Simulation summary

We ran BLYP on Zr₇AlN₂ in Fm3̄m and found that its DOS within ~0.2 eV of EF is 0.933 states/eV per atom. We ran PET-OMat-S (machine-learned potential) on MgAgZn₂S₄ in Ama2 and found that its bulk modulus K is 61 GPa.